ZrNi8 in I4/mmm, No. 139 by PBEsol => DOS within ~0.4 eV of E_F 1.365 states/eV per atom, near-E_F spin polarization -31.62 %, largest atomic spin magnetic moment 0.335 μ_B
SrCa8Pd6 in R-3 by PBEsol => lowest ω_opt(Γ) (< 0 if imaginary) 55.08 cm⁻¹
Ti3SiO8 in Pm, No. 6, neutral V(Ti) (site 1 of 3), periodic cell with 24 atoms by PBEsol => average outward breathing displacement of the defect's nearest neighbours 0.204 Å, maximum host-atom displacement Δr_max 1.244 Å
LaScCu4 in P6/mmm, No. 191 by PBEsol => bulk modulus K 88 GPa
CrNi5 in P-62m, (10-10) surface, 11.0 Å film by r2SCAN (remark: doubtful) => surface energy γ 2.56 J m-2
Pt2S3Se in P21/m, No. 11 by HSE06+D3 => computed smallest valence-to-conduction band gap at the same k-point 1.382 eV
MgLa2N2 in I4/mmm, No. 139, Fe(Mg), 1/5 substitution by PBEsol => substitutional energy 0.39 eV
V5InB2 in Immm, No. 71 by r2SCAN => DOS within ~0.4 eV of E_F 0.551 states/eV per atom, G_VRH 74.79 GPa, VRH-averaged elastic modulus E 196.5 GPa, VRH Poisson's ratio 0.314, speed of sound (longitudinal, polycrystalline) 6.600 km/s, transverse sound velocity v_t of the polycrystalline aggregate 3.438 km/s
NaOsO3 in Pnma, (100) surface, 10.7 Å film by HSEsol+SOC => work function φ 5.35 eV
Sr2Ga3 in Cmcm, neutral H interstitial, 50-atom cell by r2SCAN => maximum host-atom displacement Δr_max 0.208 Å
Co5Pd2(001) slab in C2/m, No. 12, slab thickness = 15.1 Å by PBEsol => DOS within ~0.2 eV of E_F 1.105 states/eV per atom, near-E_F spin polarization -73.47 %, largest atomic spin magnetic moment 1.909 μ_B
YSO in Cmce, No. 64 by HSE06 => formation enthalpy -2.80 eV/atom